DFT results

| crystal | symmetry | system | functional | remark | result |
|---|---|---|---|---|---|
| TiH(CH$_{3}$)Cl$_{2}$ adsorbed on the Al-terminated Al$_{3}$Ti(110) surface | - | - | rev-vdW-DF2 | - | q$_{ads}$ (Bader) -1.68 e; work function change upon adsorption at one adsorbate per 1.4 nm² 0.06 eV; largest harmonic frequency of the adsorbed species 3008 1/cm |
| hexagonal SiC | P6$_{3}$mc, no. 186 | H occupying an interstitial site at a (4,1) stacking fault lying in the (0001) plane, 4H structure, stacking in Zhdanov notation toward the Si-polar face, net charge +1, ΔE = E(site) − E(most stable bulk site on the polar fault's lower-energy side) | r2SCAN (VASP) | not checked against measurements; uncertain by about 0.005 eV from the potential step across the fault | site energy at 4.6 Å from the fault center toward the cation face, next to 1 C 0.129 eV; site energy at 8.3 Å from the fault center toward the cation face, next to 1 C 0.096 eV; E$_{site}$ (8.5 Å from the fault midplane toward the anion face, neighbors: 1 C) 0.002 eV; E$_{site}$ (10.5 Å from the fault midplane toward the anion face, neighbors: 1 C) 0.009 eV |
| α-cristobalite SiO$_{2}$(101) surface with 4.9 single silanol groups per nm² | - | Br atom (bonded to Hf; accepting an H bond from O; one of 4 alike) of intact adsorbed HfBr4, at a coverage of 0.61/nm² | r2SCAN on r2SCAN+rVV10 geometries | - | Bader atomic charge q(Br) in the electronic ground state -0.60 e; Bader charge of Br with the core hole (hole charge included) 0.09 e; ΔN$_{Bader}$ of the adsorbate (core-hole state minus ground state, overestimates charge transfer) 0.11; max–min spread in initial-state Br 3d5/2 chemical shifts among like atoms 0.17 eV |
| amorphous mixed oxide of indium, gallium and zinc in the atomic proportions 4:2:3 | - | O atom (bonded to 3 In and 1 Ga; to 2 In and 1 Ga without the defect; 2.97 Å from the defect) at interstitial H (charge +1; as a hydroxyl; nearest metals Zn at 2.4 Å, In at 2.5 Å, Zn at 2.6 Å, In at 2.7 Å and Ga at 3.0 Å) | r2SCAN | not checked against measurements; a learned potential made the glass; without the cell's charged background, about 0.2 eV higher per unit of positive charge; with the core hole its sign may differ | initial-state ΔBE(O 1s) vs. the O mean in the defect-free film 0.55 eV; O 1s binding energy shift without final-state effects, relative to the same atom in the absence of the defect 0.23 eV |
| cubic RhSi | P2$_{1}$3, no. 198 | freestanding [110]-oriented nanowire, 1.16 nm in diameter,, 54-atom Rh$_{27}$Si$_{27}$ repeat unit | r2SCAN | not checked against measurements | formation energy per atom relative to the parent bulk crystal at 0 K 0.559 eV per atom; excess energy per unit nominal surface area at 0 K 2.01 J/m^2 |
| aqueous cleavage of the Si-H bond of Si(AsH2)(SiH3)(OH)-H (a cluster model of silicon with arsenic) by HF | - | associative attack at 1 molar etchant, with 3 more water molecules included explicitly | ωB97M-V/SMD//B3LYP-D4 | this method missed its lab check; the change with temperature is unreliable | largest free energy barrier at 80 °C measured from the reactants or any preceding minimum 76.5 kJ mol⁻¹; log10(k$_{Eyring}$/s⁻¹) per bond at 80 °C with 1 mol/L etchant 1.6 |
| appearance of H⁺ from gaseous BHBr$_{2}$ under electron impact (co-products: BBr$_{2}$ + 2 e⁻) | - | - | B2GP-PLYP-D3(BJ)//ωB97X-D3(BJ) | not checked against measurements | 0 K thermochemical threshold energy 17.90 eV |
| amorphous silicon oxycarbide with 9% C and no H (modelled as Si42C10O64) | - | one HCl molecule, at one cell's bottleneck, in a ring of 10 Si, 1 C and 9 O atoms, centred 2.32 Å from the nearest atom of the undisturbed glass, closest contact H to O 1.65 Å, at the transition state | r2SCAN+rVV10 | the glass is a bond-switching model; for the intact gas, which may also react with the glass; the top is approximate, as no saddle converged | q$_{Bader}$(molecule) 0.02 e; molecular bond length 1.319 Å; greatest distance moved by any atom of the glass 0.40 Å; deformation energy of the glass 0.81 eV |